1. thermal (non-plasma) ALD of Co onto Co(0001) with sequential Co(iPr-amd)2 and (CH3)2NNH2 exposures, Co(iPr-amd)2 first, doses: 10 Pa for 2 s then 100 Pa for 10 s, with 5 s purges, iPr-amd: N,N'-diisopropylacetamidinate: a mean-field microkinetic model on r2SCAN+rVV10//rev-vdW-DF2 (worse than guessing on published processes) (remark: this model missed its lab check; the precursor already loosens a ligand as it lands; the model has no sink for the precursor's carbon, so any that stays limits growth; the precursor may be bound too weakly, as this method favours another spin; saturation is unsure, as dense layers rebuild the surface; no growth of Co, with solid C favoured; that may be false, as this functional puts deposition too far uphill) net growth per cycle (GPC) of Co at 200 °C 0.017 atoms/nm², net growth per cycle (GPC) of Co at 300 °C 0.00 atoms/nm², net growth per cycle (GPC) of Co at 400 °C 0.00 atoms/nm²
2. thermal ALD of CoSi2 on Si-terminated CoSi2(111) from Co(tmeda)Cl2, then SiH3Cl, doses: 10 Pa for 2 s then 100 Pa for 10 s, with 5 s purges, tmeda: tetramethylethylenediamine: a mean-field microkinetic model on rev-vdW-DF2 (worse than guessing on published processes) (remark: this model missed its lab check; growth from the precursor alone may be false; the precursor already loosens a ligand as it lands; the model has no sink for the precursor's carbon, so any that stays limits growth; some by-products' volatility is assumed; saturation is unsure, as dense layers rebuild the surface; self-limited growth; the amount may depend on the film's assumed reach) net growth per cycle (GPC) of Co at 400 °C 20 atoms/nm², net growth per cycle (GPC) of Si at 400 °C 41 atoms/nm²